First-principles data

r2SCAN run on bare tetragonal SrTiO3(001), SrO-ended, recoil ejection of O from the surface, kick along the outward normal to the O atom, which has 1 O-Ti and 4 O-Sr bonds to the surface and is outermost, 1.21 nm² cell at 0 K finished: d(O–Ti) for the bond to the surface before the kick = 1.93 angstrom, average O-Sr bond length to the surface before the kick = 2.75 angstrom, Bader partial charge on the recoil oxygen atom before it is kicked = -1.38 e, mean partial charge from Bader analysis on the strontium attached to it before momentum transfer = 1.62 e, mean partial charge from Bader analysis on the titanium attached to it before momentum transfer = 2.23 e